Simulation summary

monoclinic Co3IrPt8 (C2/m) by MACE-MPA-0 (machine-learned potential) → V/N 14.6 Å^3/atom
tetragonal Al5CoY (P4/mmm), +2% uniaxial strain along [100] by MACE-MPA-0 (machine-learned potential) → V/N 17.4 Å^3/atom
Mg2GeSn (I4/mmm) by r²SCAN+D3(BJ) → V/N 20.6 Å^3/atom
monoclinic HgMg2SeTe2 (Cm) by HSE12s → V/N 31.7 Å^3/atom
orthorhombic AlBaGe2Ni (F222) by DFT-r2SCAN (remark: doubtful: it relaxed to a cell whose proportions differ from the given one's by over 8%) → V/N 21.3 Å^3/atom
tetragonal Li6S2Se (I4/mmm), +0.75% biaxial strain in the (001) plane by PET-OMAD-S+D3(BJ) (machine-learned potential) → V/N 15.0 Å^3/atom
IrRhCdGa (F-43m) by PET-OMat-S (machine-learned potential) → V/N 15.5 Å^3/atom
monoclinic Sc6SiSn2Te3 (C2/m), at 1 GPa by HSEsol+SOC → V/N 23.7 Å^3/atom
rhombohedral AlGaIn2Sb4 (R3m) by PBEsol+D3 → V/N 31.6 Å^3/atom
rhombohedral InNZr2 (R-3m) by DFT-r2SCAN → V/N 17.5 Å^3/atom
trigonal HfS2Se4Ti2 (P3m1) by r²SCAN+rVV10 → V/N 22.2 Å^3/atom
monoclinic AuCdKS2 (P2/c) by DFT (LDA) → V/N 23.9 Å^3/atom